DFT results

collision-limit rate theory on ωB97M-V//ωB97X-D3(BJ) run on ligand redistribution HfF4(g) + Al(CH3)3(g) → Hf(CH3)F3(g) + Al(CH3)2F(g) (remark: not checked against measurements; no saddle was found, and the real rate may be far lower; the pair may be trapped as a complex) finished: common logarithm of an upper bound on the second-order rate coefficient in cm³ molecule⁻¹ s⁻¹ at 100 °C in the infinite-pressure limit = -10.0, common logarithm of an upper bound on the second-order rate coefficient in cm³ molecule⁻¹ s⁻¹ at 200 °C in the infinite-pressure limit = -9.8, common logarithm of an upper bound on the second-order rate coefficient in cm³ molecule⁻¹ s⁻¹ at 300 °C in the infinite-pressure limit = -9.6, common logarithm of an upper bound on the second-order rate coefficient in cm³ molecule⁻¹ s⁻¹ at 400 °C in the infinite-pressure limit = -9.6
collision-limit rate theory on CCSD(T)//ωB97X-D3(BJ) run on the gas-phase ligand exchange Zn(C2H5)2 + AlH3 → ZnH(C2H5) + AlH2(C2H5) (remark: not checked against measurements; no saddle was found, and the real rate may be far lower) finished: common logarithm of an upper bound on the second-order rate coefficient in cm³ molecule⁻¹ s⁻¹ at 100 °C in the infinite-pressure limit = -9.4, common logarithm of an upper bound on the second-order rate coefficient in cm³ molecule⁻¹ s⁻¹ at 200 °C in the infinite-pressure limit = -9.3, common logarithm of an upper bound on the second-order rate coefficient in cm³ molecule⁻¹ s⁻¹ at 300 °C in the infinite-pressure limit = -9.3, common logarithm of an upper bound on the second-order rate coefficient in cm³ molecule⁻¹ s⁻¹ at 400 °C in the infinite-pressure limit = -9.2
collision-limit rate theory on PW6B95-D3(BJ)//ωB97X-D3(BJ) run on gas-phase ligand exchange Ni(CH2CHCH2)Cp + Al(CH3)3 → Ni(CH3)Cp + Al(CH2CHCH2)(CH3)2 (remark: not checked against measurements; no saddle was found, and the real rate may be far lower; needs a change of spin, so may be far slower) finished: upper-bound log10 k_inf (triplet pathway, T = 100 °C, k_inf in cm3 molecule-1 s-1) = -20.7, upper-bound log10 k_inf (triplet pathway, T = 200 °C, k_inf in cm3 molecule-1 s-1) = -17.8, upper-bound log10 k_inf (triplet pathway, T = 300 °C, k_inf in cm3 molecule-1 s-1) = -15.9, upper-bound log10 k_inf (triplet pathway, T = 400 °C, k_inf in cm3 molecule-1 s-1) = -14.6
collision-limit rate theory on ωB97M-V//ωB97X-D3(BJ) run on the gas-phase ligand exchange TiI4 + AlCl3 → TiClI3 + AlCl2I (remark: not checked against measurements; no saddle was found, and the real rate may be far lower) finished: common logarithm of an upper bound on the second-order rate coefficient in cm³ molecule⁻¹ s⁻¹ at 100 °C in the infinite-pressure limit = -9.7, common logarithm of an upper bound on the second-order rate coefficient in cm³ molecule⁻¹ s⁻¹ at 200 °C in the infinite-pressure limit = -9.6, common logarithm of an upper bound on the second-order rate coefficient in cm³ molecule⁻¹ s⁻¹ at 300 °C in the infinite-pressure limit = -9.6, common logarithm of an upper bound on the second-order rate coefficient in cm³ molecule⁻¹ s⁻¹ at 400 °C in the infinite-pressure limit = -9.6
collision-limit rate theory on r²SCAN-D4//ωB97X-D3(BJ) run on ligand redistribution HfCl4(g) + AlH3(g) → HfHCl3(g) + AlH2Cl(g) (remark: not checked against measurements; no saddle was found, and the real rate may be far lower) finished: common logarithm of an upper bound on the second-order rate coefficient in cm³ molecule⁻¹ s⁻¹ at 100 °C in the infinite-pressure limit = -13.3, common logarithm of an upper bound on the second-order rate coefficient in cm³ molecule⁻¹ s⁻¹ at 200 °C in the infinite-pressure limit = -12.1, common logarithm of an upper bound on the second-order rate coefficient in cm³ molecule⁻¹ s⁻¹ at 300 °C in the infinite-pressure limit = -11.4, common logarithm of an upper bound on the second-order rate coefficient in cm³ molecule⁻¹ s⁻¹ at 400 °C in the infinite-pressure limit = -10.8
collision-limit rate theory on PBE0-D3(BJ)//ωB97X-D3(BJ) run on gas-phase oxidative addition CoCp(CO) + SiH2Cl2 → CoH(SiHCl2)Cp(CO) (remark: the same calculation in ωB97M-V missed its lab check on rates; no saddle was found, and the real rate may be far lower; needs a change of spin, so may be far slower; may be far slower at low pressure) finished: upper limit on log10 of the high-pressure limiting rate coefficient in cm³ molecule⁻¹ s⁻¹ for the singlet channel at 100 °C = -9.5, upper limit on log10 of the high-pressure limiting rate coefficient in cm³ molecule⁻¹ s⁻¹ for the singlet channel at 200 °C = -9.5, upper limit on log10 of the high-pressure limiting rate coefficient in cm³ molecule⁻¹ s⁻¹ for the singlet channel at 300 °C = -9.5, upper limit on log10 of the high-pressure limiting rate coefficient in cm³ molecule⁻¹ s⁻¹ for the singlet channel at 400 °C = -9.6
collision-limit rate theory on r²SCAN-D4//ωB97X-D3(BJ) run on protolytic elimination of HCl from IrCl(CO)3 + HCOOH to form Ir(HCOO)(CO)3 in the gas phase (remark: the same calculation in ωB97M-V missed its lab check on rates; no saddle was found, and the real rate may be far lower; a second search found a slower path, over a saddle) finished: common logarithm of an upper bound on the second-order rate coefficient in cm³ molecule⁻¹ s⁻¹ at 100 °C in the infinite-pressure limit = -15.7, common logarithm of an upper bound on the second-order rate coefficient in cm³ molecule⁻¹ s⁻¹ at 200 °C in the infinite-pressure limit = -14.6, common logarithm of an upper bound on the second-order rate coefficient in cm³ molecule⁻¹ s⁻¹ at 300 °C in the infinite-pressure limit = -13.9, common logarithm of an upper bound on the second-order rate coefficient in cm³ molecule⁻¹ s⁻¹ at 400 °C in the infinite-pressure limit = -13.4
collision theory for hard spheres 5 Å across run on the gas-phase abstraction RuCl4 + SiCl3 → RuCl3 + SiCl4 (remark: not checked against measurements; no saddle was found, and the real rate may be far lower; needs a change of spin, so may be far slower) finished: log10 of an upper bound on the rate constant in cm³ molecule⁻¹ s⁻¹ (100 °C, doublet path, high-pressure limit) = -9.6, log10 of an upper bound on the rate constant in cm³ molecule⁻¹ s⁻¹ (200 °C, doublet path, high-pressure limit) = -9.6, log10 of an upper bound on the rate constant in cm³ molecule⁻¹ s⁻¹ (300 °C, doublet path, high-pressure limit) = -9.5, log10 of an upper bound on the rate constant in cm³ molecule⁻¹ s⁻¹ (400 °C, doublet path, high-pressure limit) = -9.5